Ca2Pb2TeS3 in I4/mmm by DFT-LDA (remark: doubtful: it includes the strain energy of another functional's geometry) → energy of mixing from CaPbTe2 and CaPbS2 in the P4/mmm structure 67.32 meV/atom
Ca2Pb2Te3S in I4/mmm by DFT (PBEsol) (remark: doubtful: the cell and its end members may not have kept one structure) → energy of mixing from CaPbTe2 and CaPbS2 in the P4/mmm structure 44.03 meV/atom